First-principles data

MoZr3O8 (space group I-42m)
functional: r2SCAN meta-GGA
heat of formation: -3.3 eV/atom

PtLaAsO6 (space group P312)
functional: r2SCAN meta-GGA
heat of formation: -1.9 eV/atom

PdMnTl2F6 (space group P4/mmm)
functional: HSE06 hybrid DFT
heat of formation: -2.0 eV/atom

NaFe2Zn2As3 (space group P2/c)
functional: r2SCAN meta-GGA
heat of formation: -0.3 eV/atom